First-principles data

| Crystal | Space group | Theory | Vibrational free energy F$_{vib}$ at T = 50 K [meV per atom] | Vibrational free energy F$_{vib}$ at T = 100 K [meV per atom] | Vibrational free energy F$_{vib}$ at T = 200 K [meV per atom] | Vibrational free energy F$_{vib}$ at T = 298 K [meV per atom] | Vibrational free energy F$_{vib}$ at T = 600 K [meV per atom] | Vibrational free energy F$_{vib}$ at T = 1000 K [meV per atom] |
|---|---|---|---|---|---|---|---|---|
| Zr$_3$Si | #86 | r2SCAN meta-GGA | 34 | 31 | 13 | -14 | -142 | -370 |
| KNiCl$_3$ (potassium trichloronickelate(II)) | #185 | r2SCAN+U | 27 | 22 | -1 | -35 | -182 | -436 |
| La2HfO5 | Pnma | r2SCAN meta-GGA | 53 | 51 | 38 | 17 | -86 | -280 |
| Ge$_3$Si$_2$O(PO$_4$)$_6$ | #163 | r2SCAN meta-GGA | 102 | 101 | 95 | 84 | 20 | -116 |
| Na$_5$Nd$_4$Si$_4$O$_{16}$F | #82 | r2SCAN meta-GGA | 70 | 68 | 57 | 39 | -53 | -228 |
| TiAt$_2$ | #164 | r2SCAN+rVV10 | 16 | 6 | -27 | -73 | -257 | -560 |
| SrMg3TiN4 | Cm | r2SCAN meta-GGA | 70 | 69 | 62 | 47 | -32 | -193 |
| Rb$_2$LiVCl$_6$ | #12 | r2SCAN+U | 27 | 21 | -3 | -39 | -190 | -449 |